First-principles data

DFT (PBEsol) gives the band of the O-H stretch of OH bonded to Si and Sn (one mode per cell) at the reacting site before the step Sn-O-H* + HfCl4 → Sn-O-HfCl3* + HCl (earlier: SnCl4 binds at O-H and loses Cl as HCl, then H2O replaces the grafted group's Cl with OH, releasing HCl (three times)) on (101) surface of α-cristobalite SiO2 with 4.9 Q³ silanols/nm² (cell covering 1.6 square nanometres) (remark: such values missed their lab check in r2SCAN+rVV10) a wave number (harmonic) of 3575 cm⁻¹.
PBEsol at r2SCAN's lattice predicts that a substitutional carbon impurity at the oxygen site in ferroelectric orthorhombic HfO2 (charge +3, at a 4-fold site of O, C1 symmetry, local vibrational mode: the 2nd highest of 2, an asymmetric O-C-O stretch) (remark: its lab check passed, but had no case like this) has a wave number within the harmonic approximation of 994 cm⁻¹.
r2SCAN+rVV10 predicts that the band of the rock of SiH3 bonded to Si (mixed with the motion of the slab's own bonds; 4 modes per cell) at the reacting site after the step Si2H6(g) → SiH3* + SiH3* (at two neighbouring top atoms (bare Si and bare Si)) on (111)-oriented silicon with hydrogen surface termination outside the reaction site (cell covering 1.2 square nanometres) (remark: the product may have lower forms) has an intensity-weighted mean harmonic frequency of 519 cm⁻¹ and a harmonic band position after H → D exchange of 419 cm⁻¹.
r2SCAN+rVV10 predicts that the band of the Ga-O stretch of O bonded to Ga and Si (mixed with the Si-O stretch of O bonded to Ga and Si; 2 modes per cell) at the reacting site after the step O-H* + O-SiH2(NHtBu)* → (O)2SiH2* + tBuNH2 (earlier: SiH2(NHtBu)2 binds at O-H and loses NHtBu as tBuNH2) on amorphous InGaZnO4 with 6.9 OH per nm² (1.2 nm² cell) (remark: such values missed their lab check in r2SCAN+rVV10; one small patch, and a learned potential made the glass; the product may have lower forms) has an intensity-weighted mean harmonic frequency of 543 cm⁻¹ and a harmonic band position after H → D exchange of 509 cm⁻¹.
DFT (PBEsol) predicts that the band of the antisymmetric Si-N stretch of N bonded to Hf and two Si (one mode per cell) at the reacting site after the step N-HfCl(NH2)2* + NH3 → N-Hf(NH2)3* + HCl (earlier: HfCl4 binds at N-H and loses Cl as HCl, then NH3 replaces the grafted group's Cl with NH2, releasing HCl (twice)) on (0001) surface of β-Si3N4 bearing 6.0 NH2 and 6.0 NH per square nanometer (cell covering 1.5 square nanometres) (remark: such values missed their lab check in r2SCAN+rVV10; the product may have lower forms) has a wave number (harmonic) of 1028 cm⁻¹.
rev-vdW-DF2 gives the band of the bend of SiH bonded to three Ru (mixed with the antisymmetric stretch of H bonded to Ru and Si; symmetric stretch of H bonded to Ru and Si; the highest in wavenumber of 3 such; one mode per cell) at the reacting site before the step Cl* + SiH3* → SiH3Cl (earlier: SiH3Cl dissociates at its bond to Cl) on bare Ru(0001) (1.0 nm² cell) (remark: such values missed their lab check in r2SCAN+rVV10) a wave number (harmonic) of 682 cm⁻¹.